{"formula": "Sc-Tc-Cu-Au compound Sc8Tc4Cu3Au", "sg": "Pm-3m", "xc": "DFT-r2SCAN", "modulus of elasticity in shear [GPa]": 55, "Young's modulus [GPa]": 144}
{"formula": "titanium niobium oxide TiNbO4", "sg": "Pc", "xc": "r2SCAN+U", "E_form [eV per atom]": -3.12}
{"formula": "Zn4SeS3", "sg": "P63mc", "xc": "DFT-r2SCAN", "V/N [Å³/atom]": 20.4}
{"formula": "Hf12Ti8Be2Ga5Sb9", "sg": "P-62m", "case": "(0001) surface", "xc": "DFT-PBEsol", "E_surf [J m⁻²]": 1.71}
{"formula": "cobalt titanium telluride CoTiTe", "sg": "F-43m", "xc": "DFT (LDA)", "net spin moment [μ_B/atom]": 0.00}
{"formula": "Al2Ge2S7", "sg": "Imm2", "xc": "r2SCAN+rVV10", "B0 [GPa]": 35}
{"formula": "CuHg2AlSe4", "sg": "I-42m", "xc": "DFT-HSE06", "calculated bandgap energy [eV]": 0.90}
{"formula": "orthorhombic MnAl6", "xc": "DFT-r2SCAN", "maximum zone-center phonon frequency without the nonanalytic correction [cm-1]": 449, "frequency of the lowest-lying optical mode [cm-1]": 87, "RMS phonon frequency [cm-1]": 264}
{"formula": "zircon (ZrSiO4)", "xc": "DD-r2SCANH with spin-orbit coupling", "calculated bandgap energy [eV]": 7.71, "observed": "band gap 6.5 eV (body-centred tetragonal, approximate)"}
{"formula": "A15 Mo3Ir", "xc": "DFT-PBEsol", "E_form [eV per atom]": -0.10}
{"formula": "sodium lithium fluoride NaLi4F5", "sg": "Immm", "xc": "r2SCAN, harmonic", "softest optical mode frequency at the Γ point (r2SCAN, negative for an unstable mode) [cm-1]": -28, "highest Γ-point phonon frequency without LO-TO splitting (r2SCAN) [cm-1]": 623, "lowest phonon frequency at cell-doubling wave vectors from r2SCAN (negative values denote imaginary modes) [cm-1]": -25, "most negative vibrational frequency with the r2SCAN meta-GGA (0 if all frequencies are real) [cm-1]": -28, "r²SCAN maximum phonon frequency ω_max [cm-1]": 659}
{"formula": "Y-Au-Cd compound Y2Au6Cd", "sg": "I4/mmm", "xc": "DFT-PBEsol", "calculated density [g/cc]": 13.90, "signed distance to the hull of all other phases (positive above) [meV per atom]": 54, "density of states at the Fermi energy [per eV per atom]": 0.31}
{"formula": "platinum tin sulfide Pt4SnS6", "sg": "R-3m", "xc": "r2SCAN+rVV10", "net spin moment [μ_B/atom]": 0.00}
{"formula": "Ti-Nb-Cu compound Ti2Nb3Cu2", "sg": "I4/mmm", "case": "spin-orbit: if heavy", "xc": "linear response in r2SCAN", "electron-phonon coupling constant λ": 0.93}
{"formula": "calcium magnesium aluminum carbide Ca4MgAl10C10", "sg": "R3m", "xc": "DFT-r2SCAN", "E_form [eV per atom]": -0.29}
{"formula": "praseodymium iron oxide PrFeO4", "sg": "Cmc21", "case": "(010) surface plane", "xc": "DFT-r2SCAN", "remark": "may be polar", "E_surf [J m⁻²]": 0.98}
{"formula": "Ta3MoC4", "sg": "Pm-3m", "xc": "DFT-r2SCAN", "V/N [Å³/atom]": 10.9}
{"formula": "silver zinc tin telluride Ag2ZnSnTe4", "sg": "I-4", "xc": "DFT-r2SCAN", "B0 [GPa]": 43}
{"formula": "(NO2)SbF6", "sg": "Cmmm", "xc": "rev-vdW-DF2", "calculated density [g/cc]": 3.33, "signed distance to the hull of all other phases (positive above) [meV per atom]": -80}
{"formula": "magnesium scandium oxide Mg3Sc4O8", "sg": "R-3m", "case": "wavelength: 633, thickness: 10", "xc": "r2SCAN, for the best-conducting or the mean polarisation", "ħω_p of the lowest plasmon (most conductive polarisation or polarisation average) [eV]": 2.00}
{"formula": "palladium sulfide PdS2", "sg": "C2/c", "xc": "r2SCAN+rVV10", "B0 [GPa]": 67}
{"formula": "Y-Re-Ru compound Y2Re3Ru", "sg": "P63/mmc", "xc": "DFT-r2SCAN", "net spin moment [μ_B/atom]": 0.00}
{"formula": "copper scandium nitride CuSc6N4", "sg": "I4/mmm", "case": "(114) surface plane", "xc": "DFT-r2SCAN", "E_vac − EF [eV]": 2.78}
{"formula": "Tl5VO5", "sg": "P1", "xc": "r2SCAN+rVV10", "B0 [GPa]": 21}